DFT results

r2SCAN+rVV10 run on tBuNH2 adsorbed on bare cubic TaN(100), distorted, molecular adsorption, coverage 0.65 nm⁻² (remark: the thin slab distorts; the surface is metastable, as it has a lower form) finished: shortest N_ads–Ta_surf bond distance = 2.31 Å, largest Δd(C-N) on adsorption = 0.028 Å
ωB97M(2)//PBE0-D3(BJ) run on gas-phase reaction ZrEt(OMe)3 → ZrH(OMe)3 + C2H4 (remark: not checked against measurements) finished: ΔH‡ (298 K), one step = 139.0 kJ mol⁻¹